First-principles data

Q: What does DFT-HSE06 give for CsTlGeCl5Br in Imm2?
A: The volume per atom is 31.2 Å³ per atom.

Task: estimate the BEEF-vdW result for In2NP in P3m1.
Answer: volume per atom 21.3 Å³ per atom

Q: What does DFT-HSE06 give for Ta2V5 in I4/mmm?
A: The volume per atom is 14.6 Å³ per atom.

Q: What does WC give for Cs2SeI4 in I4/mmm (-2.4% biaxial strain parallel to (001))?
A: The volume per atom is 48.4 Å³ per atom.

Q: What does DFT (LDA) give for Ge2SeTe in R3m (+1.5% uniaxial strain parallel to [1-100])?
A: The volume per atom is 24.9 Å³ per atom.

Task: estimate the SevenNet-l3i5 (machine-learned potential) result for TiCuAl4 in Amm2.
Answer: volume per atom 15.2 Å³ per atom

Q: What does MS-B86bl give for Rb2NaAsBr2Cl4 in I4/mmm?
A: The volume per atom is 32.5 Å³ per atom.

Task: estimate the HSE06+D3(BJ) result for Mo3S3Se2Te in Cm (+1.5% biaxial strain in the (001) plane).
Answer: volume per atom 18.9 Å³ per atom